Calculated properties

3C-SiC (space group F-43m), Pb on Si's site, neutral, 1e20 defects/cm³ / HSE06 (partly with r2SCAN force constants) + T-matrix and Boltzmann transport (remark: the same calculation in r2SCAN missed its lab check; from a small supercell, whose images affect the defect strongly) / lattice thermal conductivity κ_L at room temperature for a boundary mean free path of 20 nm: 32.1 W m-1 K-1 / lattice thermal conductivity κ_L at room temperature for a boundary mean free path of 100 nm: 73.0 W m-1 K-1 / lattice thermal conductivity κ_L at room temperature for a boundary mean free path of 1000 nm: 113 W m-1 K-1